According to BLYP, Ga2Cd2AuAgTe6 in P1 has an energy of mixing from AgCdGaTe3 and AuCdGaTe3 in the Cm structure of 0.226 meV/atom.